DFT results

r2SCAN with spin–orbit coupling gives conduction-band electrons in Ba1 Ge2 P2 in P42mc (remark: The undoped crystal's own electrons and holes change the coefficient by 10 μV/K or more up to 10¹⁸ per cm³ at 900 K, and the second set's often at heavier doping and lower temperature too. Those values hang on the gap, and on giving electrons and holes the same relaxation time. r2SCAN usually makes a gap too narrow. HSE06 gives these bands a gap of 1.25 eV) a thermopower S with 1e+18 carriers/cm³ at 600 K of -592 μV/K, a thermopower S with 1e+19 carriers/cm³ at 600 K of -395 μV/K, a thermopower S with 1e+20 carriers/cm³ at 600 K of -210 μV/K and a thermopower S with 1e+21 carriers/cm³ at 600 K of -60 μV/K.

r²SCAN gives RbCa(CO3)F (rubidium calcium fluorocarbonate) in P-62m a square root of the c-axis mean-square displacement (MSD) of O at 298 K of 0.210 angstrom, an rms displacement of O perpendicular to c at 298 K of 0.109 angstrom, a square root of the c-axis mean-square displacement (MSD) of F at 298 K of 0.090 angstrom and an rms displacement of F perpendicular to c at 298 K of 0.214 angstrom.

r2SCAN with spin–orbit coupling gives holes in the valence band of C2 Cs2 Pt1 in P-3m1 (remark: The undoped crystal's own electrons and holes change the coefficient by 10 μV/K or more up to 10¹⁸ per cm³ at 900 K, and the second set's often at heavier doping and lower temperature too. Those values hang on the gap, and on giving electrons and holes the same relaxation time. r2SCAN usually makes a gap too narrow. HSE06 gives these bands a gap of 1.53 eV) a thermopower S with 1e+18 carriers/cm³ at 900 K of 489 μV/K, a thermopower S with 1e+19 carriers/cm³ at 900 K of 529 μV/K, a thermopower S with 1e+20 carriers/cm³ at 900 K of 333 μV/K and a thermopower S with 1e+21 carriers/cm³ at 900 K of 127 μV/K.

r²SCAN gives Li2O2 in P-6m2 a maximum Pockels coefficient r_max of 1.81 pm/V, a max. electro-optic FOM (n³r) of 6.76 pm/V and a largest n³r divided by the dielectric constant along the field of 0.89 pm/V.